Simulation summary

Hg2Zn2Se3Te [C2] was studied in Stillinger-Weber (force field) (remark: without LO-TO splitting), where its highest Γ-point phonon frequency equals 310 1/cm.
Within r2SCAN, Ba2AuNiSb2 [P-6m2, hexagonal] (remark: without LO-TO splitting) is found to have a highest Γ-point phonon frequency of 171 1/cm.
La2OSeF2 [R-3m] was studied in SevenNet-0 (machine-learned potential) (remark: without LO-TO splitting), where its highest Γ-point phonon frequency equals 462 1/cm.
In2AlSbAs2 [Imm2, orthorhombic] was studied in PBEsol (remark: without LO-TO splitting), where its highest Γ-point phonon frequency equals 327 1/cm.